Crystal  Space group  System  Method  Remark  Isotropic ⁸⁹Y hyperfine coupling a [MHz]  Axial ⁸⁹Y hyperfine coupling b (A∥ = a + 2b) [MHz]
cubic Y2O3  Ia-3  interstitial H next to interstitial O, charge 0, spin 1/2, about C1 symmetry, nucleus: Y with 7 O at 2.25 to 2.47 Å, 2.47 Å from the atom with the most spin  DD-PBE0 on HSE06 geometries  this charge is never the stable one; the isotropic part lacks core polarization  -1.34  -1.53